Task: estimate the rev-vdW-DF2 result for an ordered monolayer of the phosphonic acid C6H7O3P (R-PO(OH)2 → RPO3* + H2, R = phenyl) on bare Co(0001) (4.76 molecules per nm², 2 per cell) (remark: not checked against measurements; uncertain by about 0.2 μB).
Answer: change in slab spin moment due to the molecular overlayer (ferromagnetic state) 0.5 μB per molecule